Computed values

[r2SCAN] O vacancy near the SiO2/Si0.75Ge0.25(110) interface, with Si0.75Ge0.25 strained to Si, 4.3 Å into the amorphous SiO2 from interface 1, at a site bonded to 2 Si (remark: one site in one model; shallow levels aren't counted): thermodynamically stable charge state for all Fermi levels in the Si0.75Ge0.25 gap = 0.00 e
[TASK] Ge on Si's site near the interface of pseudomorphic Si0.75Ge0.25 on Si(001), 3.4 Å into the Si from interface 1, at a site bonded to 4 Si (remark: one site in one model; shallow levels aren't counted): thermodynamically stable charge state for all Fermi levels in the Si0.75Ge0.25 gap = 0.00 e